Calculated properties

compound & symmetry & theory & volume per atom [Å³ per atom] \\
\hline
ReOsB3 & P63mc & DFT (r2SCAN) & 9.6 \\